Simulation summary

crystal & symmetry & system & method & solution energy of V [eV] & solution energy of V at the solubility limit [eV] & misfit volume of V [Å³] \\
\hline
NbRe & Cmmm, no. 65 & dilute V dopant & DFT (r2SCAN) & -0.49 & 0.26 & -4.2 \\